Calculated properties

r2SCAN gives cleavage fracture on (10-10) planes in trigonal silicon dioxide (SiO2) (P3121, trigonal) (α-quartz structure, cut between atomic planes 0.61 Å apart, with Si outermost on one side and O on the other) a largest magnetic moment on any atom after rigid separation by 1.4 Å of 0.60 μ_B, a largest magnetic moment on any atom after rigid separation by 1.9 Å of 0.62 μ_B, a largest magnetic moment on any atom after rigid separation by 2.6 Å of 0.74 μ_B and a largest magnetic moment on any atom after rigid separation by 3.6 Å of 0.75 μ_B.

PBEsol on rescaled r2SCAN geometries predicts that a free-standing 1.15 nm diameter [100] nanowire of Al3Zr (I4/mmm) (D023 structure, 24 atoms per repeat, as Al18Zr6) (remark: functionals differ widely on its moments) has a max. site magnetic moment of 0.00 μ_B.